GGA-PBE predicts that RhBi2 (No. 14) has a net magnetic moment of 0.00 μB per atom.
r²SCAN gives Cs3As (P63/mmc) a calculated band gap of 0.13 eV.